Simulation summary

At the PBEsol level, ZrHf2C2Si (P3m1) ((0001)-plane biaxial strain: -1.2%) shows a length of lattice vector a of 3.244 Å, a length of lattice vector c of 9.357 Å, a ρ of 9.743 g/cm3, an average nearest-neighbour interatomic distance of 2.341 Å, a minimum distance from Hf to its nearest neighbors of 2.221 Å and a maximum distance from Hf to its first-shell neighbors of 2.324 Å.